Simulation summary

formula	space group	case	theory	remark	result
W in place of one Si atom in the top plane of the Si-terminated C54-TiSi2(111) surface	-	axes a < b < c	RPBE on rescaled rev-vdW-DF2 geometries	the same calculation in rev-vdW-DF2 missed its lab check on pure metals; the clean surface is partly reconstructed	W_Si defect formation energy with chemical potentials from solid W and solid Si 2.50 eV; impurity segregation energy, E(this site) − E(same site type 4.4 Å deep) 0.61 eV
interfacial Ge dangling bond (O₂Ge back-bonds) at the Ge(001)/GeO2 interface, structural model 2	-	1.1 Å into the amorphous GeO2 from interface 1, total charge +1, reaction: Ge-H + H on an anion → bare Ge + H2	DFT-r2SCAN	one path at one site in one model; the bonds that change differ from those named; not checked against measurements	E_a (forward) 1.42 eV; reverse reaction barrier 0.50 eV; ΔE = E_final − E_initial 0.92 eV
a-HfO2 (6.7 OH/nm²)	-	(cyclopentadienyl)tris(dimethylamido)hafnium adsorbed on a full inhibitor layer of acetic acid (bound by AcOH + OH* → C2H3O2* + H2O; 6.7 per nm²), less one molecule per cell,, 1.19 nm² cell, gas at 10 Pa	transition-state theory on r2SCAN+rVV10	not checked against measurements; a better pose may have been missed; one patch of a glass that a learned potential made; with estimated vibrations	log₁₀ of the equilibrium fractional surface coverage of the undissociated molecule at 250 °C, reactions excluded -8.6
Si(111)–SiO2 interface	-	Si atom (bonded to 3 O at 1.63 to 1.64 Å and 1 Si at 2.38 Å; 1.4 Å from the defect's centre; 2.4 Å into the amorphous SiO2 from the interface) at an O vacancy (charge 0; 2.2 Å into the amorphous SiO2 from the interface) in a stack	HSE06 ΔSCF	atoms' shifts narrowly missed their lab check; one small model of the interface; the frozen core made Si's shifts 12% too large in test molecules; includes this model's interface dipole	Si 2p XPS chemical shift from the mean binding energy inside the defect-free silicon 2.85 eV
Ga-doped layered hexagonal Al0.67Sc0.33N (8.33% of cation sites, layers held flat)	-	clamped to the wurtzite phase's (0001) plane at +1% biaxial strain, one quasi-random Al28Sc16Ga4N48 cell	r2SCAN+rVV10	the same calculation in HSE06 missed its lab check	calculated energy gap (counting any defect levels) 1.9 eV
bromine–zirconium neutral-atom pair in isolation	-	lowest electronic state found, the interaction energy over the bare nuclei's repulsion	scalar-relativistic r2SCAN	not checked against measurements; r2SCAN's free Zr atom has a configuration that isn't the lowest in CCSD(T)	screening function at r = 1.6 Å 0.00105; screening function at r = 1.8 Å 0.000270; screening function at r = 2 Å -0.000166; screening function at r = 2.2 Å -0.000392
Si-terminated HfSi(210) slab with SiCl3 adsorbed (bulk axes b < c < a)	-	-	rev-vdW-DF2	this method missed its lab check	formation energy taking HCl(g), SiH4(g) and H2(g) as reference states -4.28 eV
alpha-quartz GeO2	-	ruthenium-on-germanium substitution (RuGe)	DFT-HSE06	a charge may not be stable; the carriers may be the host's own	highest thermodynamically stable charge state 3 e
w-CuI with a 180° domain wall on (11-20)	-	the armchair inversion boundary, at -3% biaxial strain across the polar axis	DFT-r2SCAN	not checked against measurements	polarization difference across the domain wall 57.2 μC cm⁻²
gaseous Mn2(CO)10	-	name: dimanganese decacarbonyl	ωB97M-V//ωB97X-D3(BJ)	not checked against measurements; far from the other functionals; the double hybrid and the other functionals disagree	adiabatic ionisation potential (AIP) for forming the rearranged cation 7.48 eV
gas-phase reaction SiBr2 → SiBr + Br	-	-	r2SCAN+rVV10//PBE0-D3(BJ)	-	reaction enthalpy at 298 K 363.5 kJ/mol
HfNi3	P63/mmc, no. 194	r2SCAN structure	r2SCAN + SOC + Boltzmann transport with a constant mean free path	the same calculation in r2SCAN missed its lab check; the mean Hall coefficient's sign depends on the scattering that is assumed; so anisotropic that a polycrystal's value can lie far from the mean	low-field Hall coefficient R_0 for H ∥ a at T = 295 K -6.72 ×10⁻¹⁰ m³/C; low-field ordinary Hall coefficient R_H at 295 K for B ∥ c 10.1 ×10⁻¹⁰ m³/C; direction-averaged ordinary low-field Hall coefficient R_H at 295 K (negative for electrons) -1.09 ×10⁻¹⁰ m³/C
a-SiO2 (4.1 OH/nm²)	-	reaction Mo(CO)6 → Mo(CO)5* + CO at a full inhibitor layer of pivalic acid (bound by tBuCOOH + OH* → C5H9O2* + H2O; 2.8 per nm²), less one molecule per cell,, 1.45 nm² cell, gas at 10 Pa	transition-state theory on rev-vdW-DF2//r2SCAN+rVV10	not checked against measurements; one patch of a glass that a learned potential made; the slab has a lower form; with estimated vibrations	log10 of the site-normalised net rate (s⁻¹) at 150 °C, parallel reactions not considered -10.5; log10 of the site-normalised net rate (s⁻¹) at 250 °C, parallel reactions not considered -8.4; log10 of the site-normalised net rate (s⁻¹) at 350 °C, parallel reactions not considered -7.0
aqueous reaction with reactants H2O2 and GeF(SiH3)3 and products H2O and GeF(SiH3)2(OSiH3)	-	undissociated molecules at 1 mol/L in pure water, no explicit solvent	PBE0-D3(BJ)/SMD//B3LYP-D4	checked against only a few measurements	ΔG_rxn at 25 °C -416.8 kJ/mol
InGaZnO4 in a low-density amorphous state at 5.24 g/cm³	-	metal with a share of the trapped electrons at an O vacancy (charge 0)	LAK on r2SCAN geometries	such values missed their lab check; a learned potential made the glass; some sites aren't minima in HSE06; some sites include a lasting rearrangement of the glass	arithmetic mean of the unsigned ⁶⁷Zn quadrupole couplings C_Q (eQV_zz/h) at 15 such zinc sites 32.3 MHz; 15-site minimum of the magnitude of C_Q = eQV_zz/h for Zn-67 where the atom in question is Zn 6.6 MHz; max abs(C_Q) of ⁶⁷Zn over 15 sites where the atom is Zn 47.7 MHz; 1σ scatter of absolute ⁶⁷Zn C_Q values over 15 sites occupied by Zn 11.5 MHz; size of the quadrupole coupling C_Q of ⁶⁷Zn (mean over the 6 sites where it's bonded to 2 O) 42.2 MHz; size of the quadrupole coupling C_Q of ⁶⁷Zn (mean over the 8 sites where it's bonded to 3 O) 25.0 MHz
oxygen vacancy (V_O) in amorphous indium gallium zinc oxide with In:Ga:Zn = 5:1:6	-	mean over sites	r2SCAN + transition-state theory	a learned potential made the glass; not checked against measurements	log10 k_hop(100 °C) in s⁻¹, minimum-E_m vacancy jump, vacancy charge +2 6.2; log10 k_hop(250 °C) in s⁻¹, minimum-E_m vacancy jump, vacancy charge +2 8.1; log10 k_hop(400 °C) in s⁻¹, minimum-E_m vacancy jump, vacancy charge +2 9.2